optB86b-vdW run on InCl (indium monochloride) in Cmcm finished: total magnetic moment per atom = 0.00 μ_B/atom